Simulation summary

1. cubic K$_2$NaGdCl$_6$ (Fm-3m): r2SCAN+rVV10 minimum gadolinium–chlorine bond distance d$_{min}$ 2.63 Å, minimum sodium–chlorine bond distance d$_{min}$ 2.65 Å, minimum potassium–chlorine bond distance d$_{min}$ 3.73 Å